We ran hybrid DFT (HSE06) on Sc2Pt2Ni2ZnIn in P-4m2 (remark: doubtful: the cell and its end members may not have kept one structure) and found that its formation energy referenced to the I-4m2 phases of ScPtNiZn and ScPtNiIn is 27.00 meV atom⁻¹.